First-principles data

We ran HSE06 + spin-orbit coupling on the boron interstitial at site 2 (1 Ti and 2 Si neighbours) in an amorphous Ti0.50Si0.50 contact layer on silicon (sample 4) and found that its segregation energy relative to the bulk is -1.02 eV and its ΔSBH for electrons is 0.310 eV.